First-principles data

| formula | space group | theory | result |
|---|---|---|---|
| Y8SiAs3Te4 | R-3m, #166 | r2SCAN+rVV10 | main component Vzz of the EFG tensor at Si 0.34 ×10²¹ V/m²; asymmetry parameter of the electric field gradient at Si 0.00; main component Vzz of the EFG tensor at As 0.84 ×10²¹ V/m²; asymmetry parameter of the electric field gradient at As 0.83; As NQCC (absolute value) 6.35 MHz; As NQR frequency ν_NQR (highest line) 3.52 MHz |
| Ba5In2P6 | Pbam | r2SCAN+rVV10 | main component Vzz of the EFG tensor at In 15.0 ×10²¹ V/m²; asymmetry parameter of the electric field gradient at In 0.01; In NQCC (absolute value) 280 MHz; In NQR frequency ν_NQR (highest line) 46.7 MHz |
| Rb2LiBP2 | C2/m, #12 | r2SCAN+rVV10 | main component Vzz of the EFG tensor at Li 0.091 ×10²¹ V/m²; asymmetry parameter of the electric field gradient at Li 0.92; Li NQCC (absolute value) 0.088 MHz; Li NQR frequency ν_NQR (highest line) 0.050 MHz |
| SrZn3Ti4O12 (strontium zinc titanium oxide) | Im-3, #204 | r2SCAN | main component Vzz of the EFG tensor at Sr 0.00 ×10²¹ V/m²; main component Vzz of the EFG tensor at Zn 14.7 ×10²¹ V/m²; asymmetry parameter of the electric field gradient at Zn 0.06; Zn NQCC (absolute value) 43.4 MHz; Zn NQR frequency ν_NQR (highest line) 13.0 MHz; main component Vzz of the EFG tensor at Ti 0.012 ×10²¹ V/m² |
| AgTe | C2/m | r2SCAN+rVV10 | main component Vzz of the EFG tensor at Ag 4.91 ×10²¹ V/m²; asymmetry parameter of the electric field gradient at Ag 0.13; main component Vzz of the EFG tensor at Te 45.1 ×10²¹ V/m²; asymmetry parameter of the electric field gradient at Te 0.13 |
| Rb2K2IrO4 | C2/m | r2SCAN | main component Vzz of the EFG tensor at Rb 9.18 ×10²¹ V/m²; asymmetry parameter of the electric field gradient at Rb 0.44; Rb NQCC (absolute value) 29.6 MHz; Rb NQR frequency ν_NQR (highest line) 15.3 MHz; main component Vzz of the EFG tensor at K 3.63 ×10²¹ V/m²; asymmetry parameter of the electric field gradient at K 0.66 |
| Nb3P6TeO24 | R3, #146 | r2SCAN | main component Vzz of the EFG tensor at Te -8.74 ×10²¹ V/m²; asymmetry parameter of the electric field gradient at Te 0.00 |
| GaPOSe3 | P1, #1 | r2SCAN | main component Vzz of the EFG tensor at O 11.3 ×10²¹ V/m²; asymmetry parameter of the electric field gradient at O 0.26; O NQCC (absolute value) 7.02 MHz; O NQR frequency ν_NQR (highest line) 2.08 MHz |
| CaAcOsO6 (calcium actinium osmium oxide) | P312, #149 | r2SCAN | main component Vzz of the EFG tensor at O 3.69 ×10²¹ V/m²; asymmetry parameter of the electric field gradient at O 0.16; O NQCC (absolute value) 2.29 MHz; O NQR frequency ν_NQR (highest line) 0.683 MHz |
| C11H10Cu2I2N2S | P-1, #2 | r2SCAN+rVV10 | main component Vzz of the EFG tensor at S -19.2 ×10²¹ V/m²; asymmetry parameter of the electric field gradient at S 0.72; S NQCC (absolute value) 32.2 MHz; S NQR frequency ν_NQR (highest line) 17.5 MHz |
| Co3PdPt4 | Cmmm | r2SCAN | main component Vzz of the EFG tensor at Pd -2.50 ×10²¹ V/m²; asymmetry parameter of the electric field gradient at Pd 0.53; Pd NQCC (absolute value) 39.8 MHz; Pd NQR frequency ν_NQR (highest line) 11.4 MHz |
| RbBBr4 | Cmcm | r2SCAN+rVV10 | main component Vzz of the EFG tensor at Rb -2.59 ×10²¹ V/m²; asymmetry parameter of the electric field gradient at Rb 0.00; Rb NQCC (absolute value) 8.38 MHz; Rb NQR frequency ν_NQR (highest line) 4.19 MHz; main component Vzz of the EFG tensor at B 0.078 ×10²¹ V/m²; asymmetry parameter of the electric field gradient at B 0.26 |
| intermetallic HfNb2Ga2 | P4/mbm, #127 | r2SCAN | main component Vzz of the EFG tensor at Hf 2.48 ×10²¹ V/m²; asymmetry parameter of the electric field gradient at Hf 0.00; Hf NQCC (absolute value) 202 MHz; Hf NQR frequency ν_NQR (highest line) 43.3 MHz; main component Vzz of the EFG tensor at Nb -3.26 ×10²¹ V/m²; asymmetry parameter of the electric field gradient at Nb 0.20 |
| intermetallic LaPt2Zn9 | I41/amd, #141 | r2SCAN | main component Vzz of the EFG tensor at La -0.80 ×10²¹ V/m²; asymmetry parameter of the electric field gradient at La 0.00; La NQCC (absolute value) 3.99 MHz; La NQR frequency ν_NQR (highest line) 0.855 MHz |
| Rb4PbPa3O12 | Im-3m | r2SCAN | main component Vzz of the EFG tensor at Rb -1.13 ×10²¹ V/m²; asymmetry parameter of the electric field gradient at Rb 0.00; Rb NQCC (absolute value) 3.65 MHz; Rb NQR frequency ν_NQR (highest line) 1.83 MHz; main component Vzz of the EFG tensor at Pb 0.00 ×10²¹ V/m² |
| TaH6C2O2Br3 | P-1, #2 | r2SCAN+rVV10 | main component Vzz of the EFG tensor at Ta -25.0 ×10²¹ V/m²; asymmetry parameter of the electric field gradient at Ta 0.57; Ta NQCC (absolute value) 1917 MHz; Ta NQR frequency ν_NQR (highest line) 397 MHz |
| Y2MgPd3Al4 | P-4m2 | r2SCAN | main component Vzz of the EFG tensor at Y 5.53 ×10²¹ V/m²; asymmetry parameter of the electric field gradient at Y 0.30; main component Vzz of the EFG tensor at Mg -0.45 ×10²¹ V/m²; asymmetry parameter of the electric field gradient at Mg 0.00; Mg NQCC (absolute value) 2.15 MHz; Mg NQR frequency ν_NQR (highest line) 0.644 MHz |
| intermetallic ScCo2Ga3 | Cmcm, #63 | r2SCAN | main component Vzz of the EFG tensor at Sc -3.31 ×10²¹ V/m²; asymmetry parameter of the electric field gradient at Sc 0.89; Sc NQCC (absolute value) 17.6 MHz; Sc NQR frequency ν_NQR (highest line) 3.45 MHz; main component Vzz of the EFG tensor at Co 2.31 ×10²¹ V/m²; asymmetry parameter of the electric field gradient at Co 0.47 |
| intermetallic La5Al2Sn | I4/mcm, #140 | r2SCAN | main component Vzz of the EFG tensor at Sn -4.53 ×10²¹ V/m²; asymmetry parameter of the electric field gradient at Sn 0.00 |
| Si3C | P-4m2 | r2SCAN | main component Vzz of the EFG tensor at C -1.05 ×10²¹ V/m²; asymmetry parameter of the electric field gradient at C 0.00 |
| RbAgHfSeS2 | P21/m, #11 | r2SCAN+rVV10 | main component Vzz of the EFG tensor at Rb -3.02 ×10²¹ V/m²; asymmetry parameter of the electric field gradient at Rb 0.85; Rb NQCC (absolute value) 9.73 MHz; Rb NQR frequency ν_NQR (highest line) 5.43 MHz; main component Vzz of the EFG tensor at Ag -1.66 ×10²¹ V/m²; asymmetry parameter of the electric field gradient at Ag 0.86 |
| CaYSi4 (calcium yttrium silicide) | I-4m2, #119 | r2SCAN | main component Vzz of the EFG tensor at Ca -0.48 ×10²¹ V/m²; asymmetry parameter of the electric field gradient at Ca 0.00; Ca NQCC (absolute value) 0.476 MHz; Ca NQR frequency ν_NQR (highest line) 0.102 MHz; main component Vzz of the EFG tensor at Y -1.91 ×10²¹ V/m²; asymmetry parameter of the electric field gradient at Y 0.00 |
| C16H12CoN2O4 | Cc | r2SCAN+rVV10 | main component Vzz of the EFG tensor at Co -5.45 ×10²¹ V/m²; asymmetry parameter of the electric field gradient at Co 0.71; Co NQCC (absolute value) 55.3 MHz; Co NQR frequency ν_NQR (highest line) 11.2 MHz |
| FeCrF6 (iron chromium fluoride) | R-3, #148 | r2SCAN+U | main component Vzz of the EFG tensor at Fe -0.64 ×10²¹ V/m²; asymmetry parameter of the electric field gradient at Fe 0.00; main component Vzz of the EFG tensor at Cr -0.179 ×10²¹ V/m²; asymmetry parameter of the electric field gradient at Cr 0.00; Cr NQCC (absolute value) 0.651 MHz; Cr NQR frequency ν_NQR (highest line) 0.325 MHz |
| intermetallic PdGaAl | I4mm, #107 | r2SCAN | main component Vzz of the EFG tensor at Pd -4.67 ×10²¹ V/m²; asymmetry parameter of the electric field gradient at Pd 0.00; Pd NQCC (absolute value) 74.5 MHz; Pd NQR frequency ν_NQR (highest line) 22.3 MHz; main component Vzz of the EFG tensor at Ga -5.39 ×10²¹ V/m²; asymmetry parameter of the electric field gradient at Ga 0.00 |
| RhPd14Cu | Amm2 | r2SCAN | main component Vzz of the EFG tensor at Rh 2.04 ×10²¹ V/m²; asymmetry parameter of the electric field gradient at Rh 0.85; main component Vzz of the EFG tensor at Cu 1.72 ×10²¹ V/m²; asymmetry parameter of the electric field gradient at Cu 0.25; Cu NQCC (absolute value) 9.17 MHz; Cu NQR frequency ν_NQR (highest line) 4.63 MHz |
| RbZnAlAs2 | Cmme | r2SCAN+rVV10 | main component Vzz of the EFG tensor at As 4.50 ×10²¹ V/m²; asymmetry parameter of the electric field gradient at As 0.16; As NQCC (absolute value) 33.8 MHz; As NQR frequency ν_NQR (highest line) 17.0 MHz |
| Sc4Ru3Sn | R-3m | r2SCAN | main component Vzz of the EFG tensor at Sn -0.86 ×10²¹ V/m²; asymmetry parameter of the electric field gradient at Sn 0.00 |
| intermetallic Zr3Ru2Pd | P4/mmm, #123 | r2SCAN | main component Vzz of the EFG tensor at Ru 1.29 ×10²¹ V/m²; asymmetry parameter of the electric field gradient at Ru 0.00; Ru NQCC (absolute value) 14.3 MHz; Ru NQR frequency ν_NQR (highest line) 4.29 MHz; main component Vzz of the EFG tensor at Pd -1.49 ×10²¹ V/m²; asymmetry parameter of the electric field gradient at Pd 0.00 |
| Na2TlPmI6 (sodium thallium promethium iodide) | R3, #146 | r2SCAN+rVV10 | main component Vzz of the EFG tensor at Tl 3.00 ×10²¹ V/m²; asymmetry parameter of the electric field gradient at Tl 0.00 |
| intermetallic Y2MgCo9 | R3m, #160 | r2SCAN | main component Vzz of the EFG tensor at Mg 0.14 ×10²¹ V/m²; asymmetry parameter of the electric field gradient at Mg 0.00; Mg NQCC (absolute value) 0.671 MHz; Mg NQR frequency ν_NQR (highest line) 0.201 MHz |
| ScTeCl | Pmmn, #59 | r2SCAN+rVV10 | main component Vzz of the EFG tensor at Cl -5.45 ×10²¹ V/m²; asymmetry parameter of the electric field gradient at Cl 0.59; Cl NQCC (absolute value) 10.8 MHz; Cl NQR frequency ν_NQR (highest line) 5.68 MHz |